Calculated properties

Calculations on CuHg8Zn7O16 [P-1] with r2SCANh yield a calculated electronic band gap of 1.68 eV. When Na0.5Bi2.5Nb2O9 (alloy, Aurivillius, Cmc21) is measured, the optical gap is 3.46 eV (ceramic, 298 K, Tauc-Lorentz gap, spectroscopic ellipsometry). Calculations on monoclinic NaBi₅Nb₄O₁₈ [Cm] with HSE06 yield a calculated electronic band gap of 3.88 eV. Calculations on rhombohedral Sc₃RhO₆ [R3̄] with DD-r2SCANH with spin-orbit coupling yield a calculated electronic band gap of 4.37 eV. With HSE06, we obtain for orthorhombic Mg₂HgS₃ [Cmc2₁] a calculated electronic band gap of 3.02 eV. With r2SCAN+rVV10, we obtain for tetragonal CdZnSi₂As₄ [I4̄] a calculated electronic band gap of 1.35 eV. With B3LYP, we obtain for cubic CaMg₃₁Ge₁₆ [I4̄3m] a calculated electronic band gap of 1.28 eV. With HSE06, we obtain for monoclinic lanthanum tantalate [P2/c] a calculated electronic band gap of 5.54 eV. With DD-RSH-CAM with spin-orbit coupling, we obtain for LaGeBO5 [P31] a calculated electronic band gap of 7.93 eV. With HSE06, we obtain for orthorhombic RbGdHgS₃ [Cmcm] a calculated electronic band gap of 2.92 eV. Calculations on orthorhombic La₂SiP [Cmcm] with HSE06 yield a calculated electronic band gap of 0.00 eV. With HSEsol, we obtain for Sr3Ga2O6 [R-3c] a calculated electronic band gap of 4.57 eV. Calculations on monoclinic Sr₃W₂O₉ [C2/c] with r2SCANh yield a calculated electronic band gap of 4.17 eV. In the lab, Lu3Al5O12 (Ia-3d) shows a band gap of 7.0 eV (garnet). Calculations on Lu3Al5O12 [Ia-3d] with HSE06 yield a calculated electronic band gap of 6.64 eV. When Cu2CdSnSe4 (I-42m) is measured, the band gap is 0.9 eV. Calculations on kesterite copper cadmium tin selenide [I4̄] with r2SCAN+rVV10 yield a calculated electronic band gap of 0.00 eV. With HSE06, we obtain for Bi7Ge8NbTe20 [Cm] a calculated electronic band gap of 0.68 eV. With HSE06, we obtain for rhombohedral Cs₂BaP₂O₆ [R3̄m] a calculated electronic band gap of 6.04 eV.